Simulation summary

| Formula | Symmetry | Method | Result |
|---|---|---|---|
| MgTi2O4 | P1 | r2SCAN+U | hole mass 18° off the a-axis 2.1 m_0; effective mass of holes at 18° to the ac-plane normal 6.3 m_0 |
| CsCdAsO4 | P21/m | r²SCAN | hole mass along the a-axis 7.2 m_0; mh* along b 11 m_0; mh* (⊥ ab plane) 30 m_0 |